First-principles data

According to r²SCAN+D3(BJ), ordered Ga₂Se₁.₅Te₁.₅ in Cm, No. 8 has a volume of 27.3 Å³/atom.

According to RPA@r²SCAN, Hf₂TiN in Immm, No. 71 (remark: doubtful: it includes the strain energy of another functional's geometry) has a formation energy of -0.92 eV/atom.

According to r²SCAN+D3(BJ), SrAu2AgZn2 in C2/m has a computed band gap of 0.00 eV.

According to DFT-r2SCAN, Ga2BP3 in I-4m2 has a volume of 17.1 Å³/atom.

According to DFT-HSE06, niobium gallium carbide in R-3m, No. 166 has a computed band gap of 0.00 eV.

According to HSE12s, VZr₂Se₅S in Cm, No. 8 (remark: doubtful: the run may have ended in a false, metastable or unconverged electronic or spin state) has a magnetic moment of 0.17 μB/atom.

According to rev-vdW-DF2, MoSnS₂Se₂ in Pm, No. 6 has a formation energy of -0.44 eV/atom.

According to TASK, SrCa₄CdTe₆ in C2/m, No. 12 has a hole mass (harmonic mean over directions) of 0.436 m_e.

According to r²SCANh+SOC, lanthanum tantalate in I4₁/a, No. 88 (+3.6% biaxial strain in the (001) plane) has a computed band gap of 5.97 eV.

According to DFT-PBEsol, Al₂NP in P-4m2, No. 115 has a formation energy of -0.81 eV/atom.

According to DFT-r2SCAN, FeIr₃ in P4/mmm, No. 123 (+3.6% biaxial strain in the (110) plane, other dimensions held) has a density of states within about 0.4 eV of the Fermi level of 0.998 states/eV per atom, a highest zone-centre vibration of the computed cell of 184.2 cm⁻¹, a largest spin moment on one atom of 3.388 μB, an energy relative to the unstrained cell of 73.88 meV/atom and a mean in-plane stress, positive in tension of 21.56 GPa.

According to AM05, Zr4Co4ZnAg in C2/m (remark: doubtful: it includes the strain energy of another functional's geometry) has a formation energy of -0.29 eV/atom.

At the DFT-r2SCAN level, CoPtAl₅ in Cm, No. 8 shows a volume of 14.2 Å³/atom.

According to HISS, Sn₃Si₂C₃ in Fmm2, No. 42 has a density of states within about 0.2 eV of the Fermi level of 0.241 states/eV per atom.

According to mBEEF, Sn₂SiC in P3m1, No. 156 has a volume of 21.5 Å³/atom.

At the DFT-PBEsol level, ordered Al₀.₇₅Ga₀.₂₅P₀.₅As₀.₅ in Amm2, No. 38 (+0.8% uniaxial strain along [100]) shows a volume of 21.6 Å³/atom.

According to DFT-PBEsol, Sc₄PdNi₂Cu in R-3m, No. 166 (+1% biaxial strain in the (10-10) plane, other dimensions held) has a computed band gap of 0.00 eV.

According to optB88-vdW, ordered Y₂Al₀.₅Ga₀.₅N₃ in C2/m, No. 12 has a volume of 13.2 Å³/atom.

At the DD-r²SCANH level, Au₂Ga₂GeO₆ in C2/m, No. 12 (at 9 GPa) shows a computed smallest direct gap of 2.327 eV.

At the HSE06+BSE level, AlNH₂ in P3m1, No. 156 shows a binding energy of the lowest direct exciton of 0.993 eV, an energy of the lowest bright exciton of 5.400 eV and a refractive index at 589 nm with excitons of 1.959.

According to PET-MAD-S 1.6 (machine-learned potential), barium tetrafluorostannate in Amm2, No. 38 has a shear modulus (Hill average) of 19.76 GPa, a Young's modulus (Hill average) of 51.61 GPa, a Poisson's ratio (Hill average) of 0.306, a longitudinal speed of sound in a polycrystal of 3.816 km/s, a transverse speed of sound in a polycrystal of 2.018 km/s and an elastic Debye temperature of 251.9 K.

According to DFT-PBEsol, HfZrMoPt in P4mm, No. 99 has a lowest optical phonon at the zone centre (negative if imaginary) of 91.77 cm⁻¹, a resistivity from phonons at 300 K (in the basal plane) of 17.85 μΩ cm, a resistivity from phonons at 300 K (along c) of 22.68 μΩ cm, an electron-phonon coupling constant λ of 0.391 and an electrons' mean free path at 300 K of 7.507 nm.

At the DFT-PBEsol level, β-tin nitride shows a volume of 16.6 Å³/atom.

According to DFT-PBEsol, GeSi₅ in I-4m2, No. 119 (at 1 GPa) (remark: without LO-TO splitting) has a highest zone-center phonon of 502 cm-1.

At the HISS+SOC level, Cd₄Hg₃S₆Se in R3m, No. 160 (at 2 GPa) shows a computed smallest direct gap of 0.969 eV.

According to DFT-r2SCAN, TaRu in P4/nmm, No. 129 has a density of states within about 0.2 eV of the Fermi level of 0.764 states/eV per atom, a mean Fermi velocity of 3.628 10⁵ m/s, a Drude plasma energy (mean over directions) of 4.824 eV, a Drude plasma energy (in the basal plane) of 5.358 eV, a Drude plasma energy (along c) of 3.522 eV and a resistivity times mean free path, ρλ (mean over directions) of 10.25 10⁻¹⁶ Ω m².

According to DFT-PBEsol, Mg₃Cd₂ZnTe₆ in P-4m2, No. 115 has a static dielectric constant of 9.7.

According to HLE17, CuAlSnSe₄ in I-4, No. 82 has a computed smallest direct gap of 1.192 eV.

At the PBEsol+SOC level, HfTiVN₃ in P3m1, No. 156 (+1.6% biaxial strain in the (0001) plane) shows a density of states within about 0.2 eV of the Fermi level of 0.519 states/eV per atom.

At the DFT-r2SCAN level, PtRhCu₁₀ in C2/m, No. 12 shows a density of 10.74 g/cm³, a mean distance to the nearest neighbour of 2.521 Å, a lattice constant a of 7.412 Å, a lattice constant b of 7.318 Å, a lattice constant c of 5.640 Å and a β of the conventional cell of 109.3 °.

According to SevenNet-l3i5+D3(BJ) (machine-learned potential), BeZnGe₂As₄ in I-4, No. 82 (+1% uniaxial strain along [110]) has an energy relative to the unstrained cell of 0.488 meV/atom and a uniaxial stress, positive in tension of 0.741 GPa.

According to DFT-HSE06, NaYIn2Br6 in R3 (+5.4% shear strain between [0001] and [11-20]) has a computed band gap of 4.30 eV.